Li4Mg3ZnAs4 (space group P-43m) / HSE06 (remark: doubtful: it includes the strain energy of another functional's geometry) / energy relative to the composition-weighted average of LiMgAs and LiZnAs in their F-43m forms: 8.648 meV per atom